First-principles data

At the r²SCAN level, substitutional Al at a Si site of the coincidence interface joining Si-terminated NiSi2(111) to N-terminated TiN(111) (solute replacing the most open Si atom, one per 0.88 nm², 7:12 surface-cell coincidence, 10.9° rotation, strain on TiN -2.8% and -2.8%) (remark: not checked against measurements; an idealized interface, with no sites tried inside the TiN) shows an E_seg relative to a substitutional site in bulk NiSi2 (negative if bound) of 0.48 eV.